We ran r²SCAN on the (311) surface of Sr2GaNbO6 (Fm-3m) and found that its surface energy γ is 1.31 J/m^2.
When the Ga3OCl5 (102) surface (P-1, No. 2) is calculated with r2SCAN+rVV10, the surface energy γ is 0.10 J/m^2.
We ran r²SCAN on the (100) surface of HgGaAlGeAs4 (Pc) and found that its surface energy γ is 0.54 J/m^2.
We ran r²SCAN on the BaLi2GeS4 (110) surface (I-42m, No. 121) and found that its surface energy γ is 0.53 J/m^2.
We ran r2SCAN+rVV10 on the Au7Cs3 (110) surface (Cmmm, No. 65) and found that its surface energy γ is 0.48 J/m^2.
When the dinickel boride (321) surface (I4/mcm, No. 140) (non-spin-polarized) is calculated with r²SCAN, the surface energy γ is 2.55 J/m^2.
We ran r²SCAN on the thorium disilicide (103) surface (I4_1/amd, No. 141) and found that its surface energy γ is 0.90 J/m^2.
We ran r²SCAN on the zinc tantalate (100) surface (P4_2/mnm, No. 136) and found that its surface energy γ is 1.10 J/m^2.
We ran r²SCAN on the manganese tetraboride (20-21) surface (P6_3/mmc, No. 194) and found that its surface energy γ is 2.53 J/m^2.
When the Fe2U2C3 (001) surface (C2/m, No. 12) is calculated with r²SCAN, the surface energy γ is 1.85 J/m^2.
We ran r2SCAN+rVV10 on the Bi2Nd3O2 (107) surface (I4/mmm, No. 139) and found that its surface energy γ is 0.89 J/m^2.
We ran r²SCAN on the Ba6PtGeBi (12-30) surface (P-6, No. 174) (remark: perhaps lowered by a distortion) and found that its surface energy γ is 0.41 J/m^2.
We ran r²SCAN on the AuLiGe2Cl6 (110) surface (Pa-3, No. 205) and found that its surface energy γ is 0.13 J/m^2.
When the Ag3Ge2Si3P6 (111) surface (I-43m, No. 217) is calculated with r2SCAN+rVV10 (remark: may be polar), the surface energy γ is 1.26 J/m^2.
When the CaSrNaGeN3 (11-2) surface (C2/m, No. 12) is calculated with r²SCAN, the surface energy γ is 0.88 J/m^2.
We ran GGA-PBEsol on the MgSi9C9 (11-20) surface (P3m1, No. 156) and found that its surface energy γ is 3.03 J/m^2.
We ran r²SCAN on the Hf4N5 (001) surface (I4/m, No. 87) and found that its surface energy γ is 1.40 J/m^2.
When the BeLaSi (11-24) surface (P6_3/mmc, No. 194) is calculated with r²SCAN, the surface energy γ is 1.32 J/m^2.
When the Tl6ZnCs6Ge6 (01-12) surface (R-3m, No. 166) is calculated with r²SCAN, the surface energy γ is 0.18 J/m^2.
When the (0001) surface of KSr2As (R-3m) is calculated with r2SCAN+rVV10, the surface energy γ is 0.22 J/m^2.
We ran r²SCAN on the ordered Hf0.5Zr0.5Si (100) surface (Amm2, No. 38) and found that its surface energy γ is 1.89 J/m^2.
We ran r²SCAN on the (001) surface of BaAl2Ge2 (I4/mmm) (another cut) and found that its surface energy γ is 1.05 J/m^2.
We ran r²SCAN on the (001) surface of GaGeAs (P41212) and found that its surface energy γ is 0.69 J/m^2.
We ran r2SCAN+rVV10 on the (01-12) surface of NaLa2BiTeSe (P-3m1) and found that its surface energy γ is 0.68 J/m^2.